DFT results

r²SCAN+rVV10 run on a shorted capacitor of tetragonal (P4mm) PbTiO3 (001) between RuO2-ended SrRuO3(001) electrodes, 17 cation planes thick, ending in PbO, cubic perovskite SrRuO3 strained to fit the film, abrupt single-domain model, with Sr in place of all the outermost cations at its top interface, polarized away from the top interface, at the interface that the polarization points toward (remark: not checked against measurements) finished: area-normalised count of contacts from film lead to electrode strontium = 6.6 per nm², shortest distance from a film lead atom to an electrode strontium atom = 3.90 Å, average Pb(film)–Sr(electrode) contact distance = 3.90 Å